Computed values

Formula; Symmetry; Case; Theory; Remark; Surface energy [J/m2]; expt.
(001) ScB12 surface; Fm-3m, No. 225; 11.1 Å slab; PW91; doubtful: it includes the strain energy of another functional's geometry; 3.8; -
CuO; P42/mmc; (101) surface, 10.1 Å film; rev-vdW-DF2; doubtful: it includes the strain energy of another functional's geometry; 0.8; -
orthorhombic PtSi; Pnma; (001) surface, 9.0 Å film; PBEsol; doubtful: it includes the strain energy of another functional's geometry; 1.9; -
MoGeSi; I4mm; (110) surface, 9.2 Å film; PBEsol; -; 2.2; -
stishovite (SiO2); P42/mnm; (001) surface, 6.7 Å film; PW91; doubtful: it includes the strain energy of another functional's geometry; 2.8; SiO2 (amorphous): mean surface energy = 0.259 J/m² (296 K, heat of solution)
InAl2; P-3m1; (10-10) surface, 10.6 Å film; PBE; -; 0.4; -
(010) NbTaHfC3 surface; Imm2, No. 44; 4.5 Å slab; PET-OMAD-S (machine-learned potential); -; 1.8; -
(100) TiWO4 surface; Imm2, No. 44; 8.0 Å slab; r2SCAN; doubtful: it includes the strain energy of another functional's geometry; 0.6; -
(010) HfTi2CN2 surface; Immm, No. 71; 8.8 Å slab; PET-MAD-S 1.6 (machine-learned potential); -; 1.5; -
(110) cubic GaSb surface; -; 6.5 Å slab; SCAN; doubtful: it includes the strain energy of another functional's geometry; 0.6; -
(110) rocksalt MgSe surface; Fm-3m, No. 225; 9.7 Å slab; WC; doubtful: it includes the strain energy of another functional's geometry; 0.9; -
(001) TiZr2C3 surface; Immm, No. 71; 14.6 Å slab; PBEsol; doubtful: it includes the strain energy of another functional's geometry; 3.4; -
Ti3CN2; P-3m1; (10-10) surface, 7.8 Å film; PET-MAD-S 1.6 (machine-learned potential); -; 3.4; -
(11-20) SnSi4C3Ge2 surface; R3m, No. 160; 3.5 Å slab; PBEsol; doubtful: it includes the strain energy of another functional's geometry; 0.7; -
Ni3Fe; I4/mmm; (100) surface, 7.0 Å film; LDA; doubtful: it includes the strain energy of another functional's geometry; 2.9; -
(11-20) CdPbTe2 surface; R-3m, No. 166; 8.8 Å slab; optB86b-vdW; doubtful: it includes the strain energy of another functional's geometry; 0.4; -
(11-20) NbHfN2 surface; P-3m1, No. 164; 7.5 Å slab; LDA; -; 3.0; -
(11-20) Al4CoRu surface; R-3m, No. 166; 4.0 Å slab; MS2; doubtful: it includes the strain energy of another functional's geometry; 1.7; -
(111) Ba2Si surface; Fm-3m, No. 225; 9.3 Å slab; PBEsol; doubtful: it includes the strain energy of another functional's geometry; 0.4; -
(111) InPd3 surface; Pm-3m, No. 221; 9.1 Å slab; WC; doubtful: it includes the strain energy of another functional's geometry; 1.3; -
(10-10) omega-Ti surface; -; 10.6 Å slab; MEAM (force field); -; 2.8; Ti (P63/mmc): mean surface energy = 1.7 J/m²
(001) MgO surface; Fm-3m, No. 225; 6.3 Å slab; rSCAN; doubtful: it includes the strain energy of another functional's geometry; 1.1; surface energy = 1.2 J/m² (rock-salt, (001) face)
(11-20) hexagonal close-packed Ru surface; -; 6.8 Å slab; PBEsol; doubtful: it includes the strain energy of another functional's geometry; 3.9; -
(0001) GaInO3 surface; R-3, No. 148; 4.8 Å slab; WC; doubtful: it includes the strain energy of another functional's geometry; 1.3; -